| compound | system | method | mean specific surface energy [J/m²] | average tensile surface stress (τ11 + τ22)/2 [N/m] |
|---|---|---|---|---|
| filled skutterudite LaRu₄P₁₂(110) surface | outermost layer a half-occupied layer of P, subsurface 2 P | r2SCAN | 1.65 | 0.4 |